Calculated properties

Formula & Space group & System & Method & Remark & Result \\
\hline
single Re atom on suspended single-layer 1T-PtSe$_2$ with one V_Se in the top face & - & adsorption geometry, approach from the underside & r2SCAN+rVV10 & - & electrons lost by Re according to Bader charge analysis 0.93 e; Hirshfeld magnetic moment of Re 1.06 μB; total spin magnetic moment 1 μB; shortest Re–Pt interatomic distance 2.38 angstrom; shortest Re–Se interatomic distance 2.46 angstrom \\
Ru & P6$_3$/mmc & Ru-site Re at the energy barrier top for 1/3[1$\bar{1}$00] shear on (0001) & DFT-r2SCAN & - & Bader charge of Re at the site nearest the fault plane 0.32 e; nearest-neighbor distance of Re on the site nearest the fault plane 2.63 angstrom; Bader charge of Re far from the fault 0.36 e; distance between Re and its closest neighboring atom, far from the fault 2.635 angstrom; ΔV$_{rel}$ at a site remote from the fault plane 1.1 Å³ \\
one Re atom on free-standing monolayer 1H-MoS2 with a 21.8° tilt boundary of pentagons and heptagons, with S-S bonds & - & where it lands & r2SCAN+rVV10 & - & electrons lost by Re according to Bader charge analysis 0.89 e; Hirshfeld magnetic moment of Re 0.00 μB; total spin magnetic moment 1 μB; shortest Re–S interatomic distance 2.33 angstrom; shortest Re–Mo interatomic distance 2.54 angstrom \\
amorphous Ru$_{50}$Ta$_{50}$ with one added Re atom & - & relaxation started from the biggest holes in the network, averaged over sites & DFT-r2SCAN & a learned potential made the glass & Bader charge of Re at its equilibrium site -0.56 e; volume of the Bader basin of Re at its resting site 17.8 Å³; Re magmom, relaxed site 0.0 μB; first-neighbour distance of the Re atom at its local energy minimum 2.47 angstrom \\
one rhenium atom on a free-standing graphene sheet with a 21.8° tilt boundary of 5- and 7-membered carbon rings & - & adsorbed state, relaxed & r2SCAN+rVV10 & - & electrons lost by Re according to Bader charge analysis 0.55 e; Hirshfeld magnetic moment of Re 5.12 μB; total spin magnetic moment 5 μB; shortest Re–C interatomic distance 2.37 angstrom \\
amorphous Ta$_2$N with one added Re atom & - & relaxation started from the biggest holes in the network, averaged over sites & DFT-r2SCAN & a learned potential made the glass & Bader charge of Re at its equilibrium site -0.66 e; volume of the Bader basin of Re at its resting site 19.1 Å³; Re magmom, relaxed site 0.0 μB; first-neighbour distance of the Re atom at its local energy minimum 2.20 angstrom \\
h-BN monolayer, free-standing, with a 21.8° tilt grain boundary of 5- and 7-membered rings with like-atom B-B bonds, and one Re atom & - & adsorption geometry, approach from the underside & r2SCAN+rVV10 & - & electrons lost by Re according to Bader charge analysis 0.37 e; Hirshfeld magnetic moment of Re 0.94 μB; total spin magnetic moment 1 μB; shortest Re–N interatomic distance 1.94 angstrom; shortest Re–B interatomic distance 2.10 angstrom \\